First-principles data

| Formula | Case | Method | Shortest adsorbate-to-substrate O–Ir bond distance [Å] | Longest C-H bond length in the adsorbate [Å] | C-O bond length of the adsorbed species [Å] |
|---|---|---|---|---|---|
| CH3O* on Ir(111) bearing 2.5 pre-adsorbed N,N′-dimethylacetamidinate (Me-amd) ligands per nm² | 1.61 nm² cell, Me-amd: N,N'-dimethylacetamidinate | rev-vdW-DF2 | 2.00 | 1.12 | 1.39 |